Task: estimate the DFT (PBEsol) result for N substituting for C (site 2 of 3) in Ti8C5 (R-3m) (1 in 10) (remark: doubtful: it includes the strain energy of another functional's geometry).
Answer: ΔE_sub -2.7 eV